Calculated properties

crystal, method, remark, result
a-SiO1.45N0.36/InAs, r²SCAN with hybrid band edges, a learned potential made the glass; this method failed its lab check, conduction band offset (SiO1.45N0.36 minus InAs) 4.679 eV; valence band offset (barrier for holes from InAs into SiO1.45N0.36) 2.483 eV
Zn(0001) on SiC(110) (zinc blende structure), r²SCAN+rVV10 with HSE06 band edges, -, electron barrier height 0.58 eV